{"formula": "rhombohedral indium hafnium oxide In3Hf4O12", "sg": "R3, no. 146", "xc": "DFT (r2SCAN)", "E_form [eV/atom]": -2.92}
{"formula": "Bi2In2O7", "sg": "Fd-3m", "xc": "DFT (r2SCAN)", "E_form [eV/atom]": -1.16}